With r²SCAN, we obtain for an O atom (bonded to 3 In; 2.21 Å from the defect) at an O vacancy (charge 0; the missing O was bonded to 3 In and 1 Zn; nearest metals In at 1.5 Å, In at 2.0 Å, Zn at 2.8 Å, In at 2.8 Å and In at 3.3 Å) in amorphous InGaZnO4 of low density (5.24 g/cm³) (remark: such values missed their lab check; a learned potential made the glass) a ¹⁷O C_Q of -3.79 MHz and a η (EFG) of 0.69.